First-principles data

r²SCAN+rVV10 gives the etch step (*N)2TiF2 + H2O(g) → (*N)TiF2(OH) + *NH (H2O breaking the Ti-N back bond; once the site has reacted with 1 HF; Ti in place of the reacting Si atom; the site also has a dative bond to *NH2) on β-Si3N4(0001) with surface group densities of 6.0 nm⁻² for NH2 and 6.0 nm⁻² for NH (simulation cell of 1.50 nm²) (remark: this method missed its lab check on barriers) an activation barrier (from the adsorbed state) of 0.49 eV, a transition-state energy (relative to the separated reactants) of -0.05 eV and a reverse barrier of 0.27 eV.
transition-state theory on optB88-vdW//r²SCAN+rVV10 predicts that the reaction Hacac → acac* + H* (by O-H scission; Hacac = acetylacetone (enol)) on pristine Cu(111) (A = 0.88 nm², P = 10 Pa) (remark: r2SCAN+rVV10 missed its lab check on sticking probabilities; assumes that the H is carried off) has a log10 of the net rate per site in s⁻¹, ignoring competing reactions (150 °C) of -3.2, a log10 of the net rate per site in s⁻¹, ignoring competing reactions (250 °C) of -2.6, a log10 of the net rate per site in s⁻¹, ignoring competing reactions (350 °C) of -2.1 and a log10 of the net rate per site in s⁻¹, ignoring competing reactions (450 °C) of -1.7.
ωB97M-V//ωB97X-D3(BJ) predicts that the gas-phase dissociative electron attachment e⁻ + GaEt3 → GaEt2 + C2H5⁻ (remark: not checked against measurements) has a thermochemical threshold energy at 0 K of 3.24 eV.
rev-vdW-DF2//r²SCAN+rVV10 predicts that the etch step CHF3(g) → CHF2 (on 1 O) + F (on 1 Ga) (CHF3 breaking its C-F bond) on bare amorphous InGaZnO4 surface (surface area of 1.16 nm² per cell) (remark: not checked against measurements; a lower path may exist; one patch of a glass that a learned potential made) has an activation barrier (from the adsorbed state) of 1.85 eV, a transition-state energy (relative to the separated reactants) of 1.30 eV and a reverse barrier of 2.96 eV.